Ta(NH₂)(HF)F₂/ε-TaN(101̄1) (N-terminated surface) / r2SCAN+rVV10//rev-vdW-DF2 (remark: the same calculation in rev-vdW-DF2 missed its lab check; some starts fell apart, so it may be short-lived) / ΔE_form (ref. Ta(s), HF(g), NH₃(g), H₂(g)): -5.95 eV
CH₂ adsorbed on the Si-terminated TiSi(210) surface (b < c < a) / r2SCAN+rVV10//rev-vdW-DF2 (remark: the same calculation in rev-vdW-DF2 missed its lab check) / formation energy referenced to gas-phase CH₄ and H₂: 0.70 eV
Ga vacancy near the interface of Al2O3 on GaN(0001), 1.6 Å into the GaN from interface 2, the N face, (000-1), of GaN against Al2O3, at a site bonded to 4 N, Fermi level at the VBM of GaN, against α-Ga / HSE06 (remark: one site in one model; the defect moves or rebonds away from this site; a hybrid's energy for a metal is a doubtful reference; not checked against measurements) / E^f (q = +3): 3.40 eV / E^f (q = +2): 4.44 eV / E^f (q = +1): 6.32 eV
N on O's site in amorphous InGaZnO4 of low density (5.53 g/cm³), at an O site originally bonded to Ga at 1.86 Å, Zn at 1.94 Å, In at 2.32 Å, In at 2.40 Å, Fermi level at the conduction band minimum, against ½N2 and ½O2 / DD-PBE0 (remark: a learned potential made the glass; not checked against measurements, and a related check on crystals missed; one site in one model) / defect formation energy E^f[X^q] for q = +1: 6.54 eV / defect formation energy E^f[X^q] for q = -1: 3.45 eV
HfI2 adsorbed on Hf/N-terminated HfN(100) / r2SCAN+rVV10//rev-vdW-DF2 (remark: the same calculation in rev-vdW-DF2 missed its lab check) / formation energy with Hf(s), HI(g) and H₂(g) as reference states: -4.67 eV
cyclo[C(CH(CH₃)₂)CHCH₂C(CH₃)CHCH] adsorbate on the (101̄1) surface of ruthenium / RPBE//rev-vdW-DF2 (remark: the same calculation in rev-vdW-DF2 missed its lab check) / formation energy referenced to gas-phase CH₄ and H₂: 9.65 eV
CH3CH2CH2CH2 adsorbed on Al-terminated θ-CuAl2(001) / r2SCAN+rVV10//rev-vdW-DF2 (remark: the same calculation in rev-vdW-DF2 missed its lab check) / formation energy referenced to gas-phase CH₄ and H₂: 2.32 eV
NH₂ adsorbed on the Si-terminated Mo₃Si(110) surface / RPBE//rev-vdW-DF2 (remark: the same calculation in rev-vdW-DF2 missed its lab check) / formation energy referenced to gas-phase NH₃ and H₂: -0.39 eV
CHCHCHCHCH on Rh(111) / r2SCAN+rVV10//rev-vdW-DF2 (remark: the same calculation in rev-vdW-DF2 missed its lab check; the slab's lower magnetic state isn't used) / formation energy referenced to gas-phase CH₄ and H₂: 4.32 eV
TiC in Fm3̄m, neutral vacant C site (VC), chemical potentials bounded by the elemental phases or spontaneous vacancy formation, competing compounds not considered / r2SCAN (remark: not checked against measurements) / energy of formation at Ti-rich chemical potentials: 0.00 eV / energy of formation at C-rich chemical potentials: 0.80 eV
vacant N site near the interface of SiO₂ on Si₃N₄, 2.4 Å into a-Si₃N₄ from interface 2, 3 Si neighbors, EF = E_VBM(a-Si₃N₄), N₂ molecule reference / r2SCAN (remark: one site in one model; not checked against measurements) / E^f (q = +1): 3.52 eV / E^f (q = 0): 5.15 eV / E^f (q = -1): 7.27 eV
SiH₂SiH₂ on Si-terminated h-MoSi₂(101̄1) / optB88-vdW//rev-vdW-DF2 (remark: the same calculation in rev-vdW-DF2 missed its lab check; some starts fell apart, so it may be short-lived) / formation energy referenced to gas-phase SiH₄ and H₂: -1.02 eV
interstitial F in amorphous Ga-Zn oxide (Ga:Zn = 5:1), at a site where it rests at charge -1 as a fluoride ion, with F bonded to Ga at 1.98 Å, Ga at 2.06 Å, Fermi level at the conduction band minimum, against ½F2 / HISS (remark: a learned potential made the glass; not checked against measurements; one site in one model) / defect formation energy E^f[X^q] for q = -1: -3.88 eV
CH₃C(O)CC(CH₃)O on the mixed aluminum/rhodium-terminated RhAl (110) surface / r2SCAN+rVV10//rev-vdW-DF2 (remark: the same calculation in rev-vdW-DF2 missed its lab check) / ΔEf (vs. CH₄(g), H₂O(g), H₂(g)): 4.92 eV
CH₃CHNHCH₃ on the mixed cobalt/silicon-terminated CoSi₂ (110) surface / rev-vdW-DF2 (remark: this method missed its lab check) / ΔEf (vs. CH₄(g), NH₃(g), H₂(g)): 1.35 eV
CH2CN adsorbed on Cu(111) / optB88-vdW//rev-vdW-DF2 (remark: the same calculation in rev-vdW-DF2 missed its lab check) / ΔEf (vs. CH₄(g), NH₃(g), H₂(g)): 3.56 eV
F at an interstitial site in amorphous In-Zn oxide (In:Zn = 5:1 at. ratio), site where it relaxes to a fluoride ion in the -1 charge state, d(F–In) = 2.21, 2.32, 2.36 Å, EF = EC, μ_F = ½E(F₂) / HISS (remark: a learned potential made the glass; not checked against measurements; one site in one model) / defect formation energy E^f[X^q] for q = -1: -3.63 eV
CH₃CH(CH₃)NC(CH₂)NC(CH₃)CH₃ on the mixed nickel/silicon-terminated NiSi (111) surface / r2SCAN+rVV10//rev-vdW-DF2 (remark: the same calculation in rev-vdW-DF2 missed its lab check) / ΔEf (vs. CH₄(g), NH₃(g), H₂(g)): 6.59 eV
Nb(CH₃)₂Cl₂ adsorbed on the Si-terminated NbSi₂(101̄2) surface / RPBE//rev-vdW-DF2 (remark: the same calculation in rev-vdW-DF2 missed its lab check; the surface itself rearranges; some starts fell apart, so it may be short-lived) / ΔE_form (ref. Nb(s), CH₄(g), HCl(g), H₂(g)): -0.11 eV
CHNH₂ adsorbate on PtSi(011) with Si termination, indexed with axes b < a < c / r2SCAN+rVV10//rev-vdW-DF2 (remark: the same calculation in rev-vdW-DF2 missed its lab check) / ΔEf (vs. CH₄(g), NH₃(g), H₂(g)): 1.00 eV
MoP in P6̄m2, neutral vacant Mo site (VMo) / PBEsol on r2SCAN geometries (remark: not checked against measurements) / formation energy relative to bulk Mo: 2.41 eV
COOH on Mo(110) / optB88-vdW//rev-vdW-DF2 (remark: the same calculation in rev-vdW-DF2 missed its lab check) / ΔEf (vs. H₂O(g), CH₄(g), H₂(g)): 0.51 eV
TaSi2 in P6222, neutral Si vacancy / r2SCAN (remark: not checked against measurements) / formation energy relative to bulk Si: 1.99 eV
CH2CHC adsorbed on N/Ti-terminated TiN(100) / optB88-vdW//rev-vdW-DF2 (remark: the same calculation in rev-vdW-DF2 missed its lab check) / formation energy referenced to gas-phase CH₄ and H₂: 4.36 eV